DFT results

[SevenNet-l3i5 (machine-learned potential)] Rb2Na2Pb4SbAs3 in Cm, -1% biaxial strain in the (001) plane: volume per atom = 35 Å3/atom
[r2SCAN meta-GGA] LiIn3 in Pm-3m: volume per atom = 23 Å3/atom
[GFN1-xTB (tight binding)] vanadium nitride V4N3 in R-3m: volume per atom = 9 Å3/atom
[r2SCAN meta-GGA] beryllium zinc selenide BeZnSe2 in P1: volume per atom = 20 Å3/atom